First-principles data

PBEsol run on WTi2Ge6 [C222, #21], (001)-oriented surface, film thickness 13.4 Å finished: vacuum work function = 4.01 eV
PBE+D3(BJ) run on WNbSe4 [Cm, #8] finished: lattice constant a = 12.59 Å, b-axis length = 3.358 Å, length of lattice vector c = 5.814 Å, crystal density = 8.108 g cm⁻³, average nearest-neighbour interatomic distance = 2.546 Å, angle β between the conventional lattice vectors a and c = 98.95 degrees